first TS in the aqueous-phase, HF-promoted hydrolysis of the Si-N bond of silicon nitride modeled as the cluster Si(OH)3-N(SiH3)2, 3 further explicit waters, etchant at 1 mol/L, associative path; at this point: Si-O forms
functional: B3LYP-D4/C-PCM
Si–N distance to the leaving group: 1.884 Å
imaginary-mode frequency ν_i (magnitude): 84 1/cm
Si-O distance (forming bond): 2.480 Å
∠(forming bond, bond to LG): 173 °